According to r²SCAN with HSE06 band edges, the Y_Sr defect in Sr2(NO3)(OH)3 in P-62m (chemical potential limit: equilibrium with host decomposition phases) (remark: further charges may be stable) has a midgap formation energy of 0.90 eV.